| crystal | symmetry | case | observed | functional | remark | work function [eV] |
|---|---|---|---|---|---|---|
| (10$\bar{1}$1)-oriented Fe$_2$Sb$_3$ surface | #167 | 10.4 Å thin film | - | AM05 | - | 4.31 |
| CaPt3Si | I4mm | (100) surface, 8.0 Å film | - | HSE03 | - | 4.05 |
| (100)-oriented LaIn$_6$ surface | #125 | 9.8 Å thin film | - | MS-PBEl | - | 3.70 |
| (010)-oriented Ta$_3$Mo$_2$Rh surface | #65 | 20.1 Å thin film | - | HSE06 | - | 4.89 |
| (110)-oriented Nb$_2$WMo surface | #123 | 4.5 Å thin film | - | HSE06 | - | 4.48 |
| (110)-oriented MoRu$_3$Al$_2$ surface | #123 | 4.2 Å thin film | - | LDA | - | 4.80 |
| (100)-oriented LaFeCN surface | #129 | 3.6 Å thin film | - | MS1 | - | 2.59 |
| V2Ni13 | P-1 | (100) surface, 8.5 Å film | - | HISS | - | 4.52 |
| (10$\bar{1}$0)-oriented Mg$_3$La$_3$IrPd$_2$ surface | #189 | 19.4 Å thin film | - | GGA-PBEsol | - | 2.84 |
| Ag2GaS3 | Cc | (010) surface, 17.9 Å film | - | r2SCAN+D4 | - | 6.18 |
| MnAl$_4$ | - | thin (110)-oriented layer, ~9 Å thick ({210} of the parent cubic lattice), outermost Al replaced by In | - | GGA-PBEsol | - | 4.39 |
| (100)-oriented CaRuIrSi$_2$ surface | #119 | 6.2 Å thin film | - | r²SCAN | - | 4.31 |
| (11$\bar{2}$0)-oriented PtSbSe surface | #156 | 11.7 Å thin film | - | BEEF-vdW | - | 5.13 |
| Ca$_2$ScO$_3$ | - | thin (001)-oriented layer, t$_{film}$ ≈ 10 Å, surface ∥ parent {110}_cubic | - | GGA-PBEsol | - | 3.27 |
| (100)-oriented Ag$_5$Cu$_3$ surface | #107 | 7.9 Å thin film | - | r2SCAN+SOC | - | 4.23 |
| (010)-oriented Ta$_2$W$_2$C$_3$Si surface | #12 | 4.6 Å thin film | - | HSE12s | - | 4.56 |
| GdHg | Pm-3m | (110) surface, 13.1 Å film | - | GGA-PBEsol | - | 3.46 |
| (100)-oriented PbSn$_4$Se$_5$ surface | #12 | 18.3 Å thin film | - | LDA | doubtful: the cells may differ in a second way, such as a distortion that only some of them made, so their differences needn't come from the stated change | 4.79 |
| (001)-oriented CrSi$_2$ surface | #70 | 10.5 Å thin film | CrSi2 (P6222): work function 3.7 eV | HSE06 | doubtful | 3.86 |
| (100)-oriented LaPtGe$_3$ surface | #10 | 12.7 Å thin film | - | HSE06 | - | 4.13 |
| (010)-oriented ZrTiNbN$_3$ surface | #15 | 9.3 Å thin film | - | HSE12s | - | 2.82 |
| Y3CBi | P63/mmc | (10-10) surface, 17.5 Å film | - | GGA-PBEsol | - | 3.51 |
| (10$\bar{1}$1)-oriented PtAu$_8$Ag$_6$ surface | #148 | 11.7 Å thin film | - | r²SCAN | - | 4.52 |
| (110)-oriented HfTiTaPd surface | #99 | 6.8 Å thin film | - | HSE06 | - | 4.17 |
| (100)-oriented ZrTaC$_2$ surface | #129 | 9.6 Å thin film | - | vdW-DF-cx | - | 3.29 |
| (010)-oriented NbW$_3$Mo$_6$ surface | #11 | 8.9 Å thin film | - | HSE12s | - | 4.69 |
| (100)-oriented Ta$_3$Pd surface | #65 | 10.3 Å thin film | - | r²SCAN | - | 4.02 |
| (311)-oriented bcc Ta surface | - | 4.5 Å thin film | Ta (bcc, Im-3m): work function 4.1 eV (average apparent electron work function) | LDA | - | 4.10 |
| (110)-oriented FeRhPdZn surface | #216 | 6.3 Å thin film | - | HSE06 | - | 4.38 |
| (001)-oriented Ca$_8$Mg$_2$Rh surface | #12 | 6.7 Å thin film | - | r²SCAN | - | 3.04 |
| Zr4AuGaN2 | P-6m2 | (11-20) surface, 8.1 Å film | - | BEEF-vdW | - | 3.43 |
| (11$\bar{2}$0)-oriented Ti$_4$InSnC$_2$ surface | #187 | 4.7 Å thin film | - | r2SCAN+SOC | - | 3.68 |